PbSnSSe (No. 166), (10$\bar{1}$0) face, 3.6 Å film by GGA-PBEsol -> calculated minimum direct energy gap 0.867 eV
In$_2$PSb (No. 122), (110) face, 4.4 Å film by HSE -> calculated minimum direct energy gap 2.258 eV
LiLa$_2$O$_3$H (No. 71) by GGA-PBEsol -> calculated minimum direct energy gap 2.618 eV
K$_2$TeSe$_3$ (No. 14), (001) face, 6.3 Å film by GAM -> calculated minimum direct energy gap 2.001 eV
GaBNP (P3m1) by GGA-PBEsol -> calculated minimum direct energy gap 0.424 eV
Ba$_2$AgSbO$_6$ (No. 87) by r²SCAN -> calculated minimum direct energy gap 1.102 eV
BeCdSe2 (Pmc21) by GGA-PBEsol -> calculated minimum direct energy gap 1.507 eV
SrGe$_2$P$_2$ (No. 166), freestanding sheet, 1 layer by HSE -> calculated minimum direct energy gap 1.806 eV
Re$_2$SSe$_3$ (No. 2), freestanding sheet, 1 layer by r2SCAN+D3(BJ) -> calculated minimum direct energy gap 1.438 eV
Cd$_5$SSe$_4$ (No. 82), (100) face, 14.3 Å film by HISS -> calculated minimum direct energy gap 1.767 eV
CdZn$_2$S$_2$Te (No. 156), (11$\bar{2}$0) face, 8.1 Å film by SG4 -> calculated minimum direct energy gap 1.602 eV
ScBN2 (P3m1) by r²SCAN -> calculated minimum direct energy gap 2.497 eV